Calculated properties

Calculations on a (001)-oriented surface of monoclinic Au$_6$InAl$_2$ (C2/c) with r²SCAN+rVV10 yield a surface energy of 0.97 J/m^2.

With r2SCAN, we obtain for hexagonal KDy$_3$S$_4$ (P6$_3$/mmc) a formation energy per atom of -2.23 eV per atom.

Calculations on Ag16Zn8ZrSi7Se32 (I-4) with r²SCANh yield an atomic volume of 24.4 Å^3/atom.

Calculations on a (20$\bar{1}$)-oriented surface of monoclinic Sr$_3$MgAu$_3$ (C2/m) with r2SCAN (remark: on (20−1), C next to Sr, H to Au and Sr) yield an energy barrier for CH$_4$ dissociation from the molecularly adsorbed state (r²SCAN) of 1.33 eV, a kinetic barrier to dissociative adsorption of CH$_4$ gas with the r2SCAN meta-GGA of 1.206 eV and a r2SCAN transition-state energy for CH$_4$ dissociation of 1.21 eV.

Calculations on triclinic W$_3$TeO$_{12}$ (P1) with HSE06 yield a calculated energy gap including spin-orbit interaction of 3.32 eV.

Calculations on monoclinic Bi$_5$Cu$_4$S$_{10}$ (C2/m) with r2SCAN yield an incompressibility of 49 GPa.

With r²SCAN+rVV10, we obtain for tetragonal Th$_2$Co$_2$In (P4/mbm) an atomic volume of 20.5 Å^3/atom.

With a learned potential, on slabs that it relaxed and DFT didn't, we obtain for orthorhombic nickel selenate (Cmcm) an average surface energy of the equilibrium crystal shape from slabs relaxed with a machine-learned potential rather than DFT of 0.77 J/m^2, a percentage area of the dominant form in the equilibrium habit, from slabs optimised with a machine-learned interatomic potential and not DFT of 42 %, a flatness of the equilibrium crystal shape from slabs relaxed with a machine-learning potential rather than DFT of 1.35, an equilibrium morphology elongation (slabs optimised with an ML potential, not with DFT) of 1.03 and a Wulff shape sphericity (MLIP-relaxed slabs, no DFT relaxation) of 0.91.

Calculations on tetragonal ordered Cd$_{0.2}$Zn$_{0.8}$S (I$\bar{4}$) with r2SCAN yield a D$_{calc}$ of 4.31 g/cc, a ΔE vs. competing phases of 7 meV atom⁻¹ and an atomization energy per atom of 3.10 eV per atom.

Calculations on orthorhombic CuMnZrS$_4$ (Imma) with r2SCAN yield a maximum on-site magnetic moment of 3.87 Bohr magnetons, a saturation magnetisation μ_0M_s of 0.35 T, a magnitude of the spin polarisation P at the Fermi energy of 99 % and an energy by which FM order is favored over the best competing order of 7 meV per magnetic atom.

With r2SCAN, we obtain for orthorhombic Hf$_3$Cr$_2$Ga$_6$ (Pmmn) a formation energy per atom of -0.42 eV per atom.

With r2SCAN, we obtain for PbHo2Te4 (P2/m) an incompressibility of 36 GPa.

With LDA, we obtain for monoclinic Hf$_3$ZrN (Cm) a modulus of rigidity (G) of 66 GPa and a Young's modulus (Y) of 171 GPa.

Calculations on orthorhombic Li$_4$Ti$_7$O$_{16}$ (Pnnm) with r²SCAN+U yield a modulus of rigidity (G) of 58 GPa and a Young's modulus (Y) of 144 GPa.

With the study of doping limits (r²SCAN, against HSE06's band edges), we obtain for monoclinic CuGeAsS (Cc) a p-type doping limit above the VBM of -0.11 eV, an n-type pinning energy below the CBM of 0.45 eV and a minimum of the electron and hole doping limits of -0.11 eV.

With r2SCAN, we obtain for monoclinic cesium superoxide (C2/m) a modulus of rigidity (G) of 8 GPa and a Young's modulus (Y) of 22 GPa.

Calculations on tetragonal Sr$_4$Nb$_3$O$_{10}$ (I4/mmm) with r2SCAN yield a formation energy per atom of -3.08 eV per atom.

Calculations on a (01$\bar{1}$2)-oriented surface of rhombohedral Dy$_2$Fe$_{12}$Al$_5$ (R3m) with r2SCAN yield a surface energy of 1.96 J/m^2.

Calculations on Rb2MgSiTe4 (I-42m) with r²SCAN+rVV10 yield an incompressibility of 21 GPa.

With r²SCANh, we obtain for YAg8Al7O16 (P-3m1) a calculated bandgap energy of 2.62 eV.

With the study of a defect (r²SCAN, along one configuration coordinate), we obtain for the point defect Zn$_{Ga}$ in monoclinic gallium oxide a Huang-Rhys factor of the defect of 19.9 and an acceptor emission bandwidth at RT of 0.64 eV.

With RPBE, we obtain for a (010)-oriented surface of orthorhombic Zr$_2$Ni$_3$Al$_5$ (Cmc2$_1$) a RPBE-calculated hydrogen adsorption energy ΔE_H* of -0.68 eV, a *CO adsorption energy ΔE from RPBE of -2.175 eV and a RPBE adsorption energy of H relative to that of CO of 1.49 eV.

Calculations on monoclinic In$_{24}$MoAs$_7$Te$_{24}$ (Cm) with r²SCAN+rVV10 (remark: the magnetic order is undecided) yield a magnetization M of 0.02 μB per atom.

Calculations on the (112) surface of CeCu2Ge2 (I4/mmm) with r2SCAN yield a surface energy of 1.29 J/m^2.

With r2SCAN, we obtain for tetragonal CeMnRuGe$_2$ (I$\bar{4}$m2) a magnetization M of 0.73 μB per atom.

With r²SCAN+rVV10, we obtain for orthorhombic ordered Mg$_{0.5}$Hg$_{0.25}$Cd$_{0.25}$Se (Pmn2$_1$) a formation energy per atom of -0.96 eV per atom.

Calculations on tetragonal TlSr$_8$Al$_{11}$O$_{24}$Se$_2$ (P$\bar{4}$) with HSE06 yield a formation energy per atom of -2.94 eV per atom.

With HSE06, we obtain for trigonal DySnSbO$_6$ (P312) (remark: 4f levels left out) a calculated minimum direct band gap of 5.06 eV.

With r2SCAN, we obtain for monoclinic AgW$_{23}$N$_{48}$ (C2) an atomic volume of 21.0 Å^3/atom.

With r2SCAN, we obtain for a (001)-oriented surface of tetragonal Hf$_2$MnSi$_2$ (P4/mbm) a surface energy of 2.43 J/m^2.

Calculations on tetragonal HfTaSe (P4/nmm) with r2SCAN yield a formation energy per atom of -0.86 eV per atom.

With r2SCAN, we obtain for La4Zn2O (Fd-3m) a calculated bandgap energy of 0.00 eV.